PET-OMat-S (machine-learned potential) gives monoclinic Cs<sub>2</sub>Te<sub>5</sub> in C2/m a wavenumber of the lowest-lying optical phonon at the Brillouin zone centre (negative if imaginary) of 20.25 cm-1, an orientation-averaged phonon thermal conductivity at 300 K of 0.281 W m-1 K-1 and a direction-averaged lattice contribution to the thermal conductivity at 300 K with every element isotopically pure of 0.282 W m-1 K-1.